First-principles data

Compound & Symmetry & Case & Theory & Result \\
\hline
CaCu$_5$ & P6/mmm, #191 & constrained to the CaZn$_5$ lattice & DFT-PBEsol & average nearest-neighbor distance 2.658 Å; avg. 1NN shell distance (Cu site) 2.602 Å \\
LiNaNbO$_6$Ta & C2, #5 & (100) in-plane biaxial strain of +2% & DFT-PBE & a-axis length 5.136 Å; b-axis lattice constant 9.938 Å; unit-cell parameter c 5.481 Å; mass density 4.813 g/cm3; average nearest-neighbor distance 2.008 Å; minimum first-shell distance around Na 2.367 Å \\
Li$_{12}$MoN$_8$Te & P-4m2, #115 & - & DFT (LDA) & theoretical minimum direct band gap 2.722 eV \\
β-N$_4$Si$_3$ & P6$_3$/m, #176 & (0001) in-plane biaxial strain of +2.4% & MACE-MPA-0+D3(BJ) (machine-learned potential) & elastic strain energy 19.92 meV atom⁻¹; ⟨σ$_∥$⟩ (tension positive) 12.36 GPa \\